Computed values

rhombohedral BaTiO₃ (space group R3m, No. 160)
functional: GW (G0W0@LDA)
calculated minimum vertical band gap: 4.335 eV
observed: BaTiO3 (P4mm): smallest direct gap 3.05 eV (298 K, optical absorption)

BaSrTi₂O₆ (space group P4/mmm, No. 123), -1% uniaxial deformation along [001]
functional: PET-MAD-S 1.6 (machine-learned potential)
atomic volume: 12.3 Å³ per atom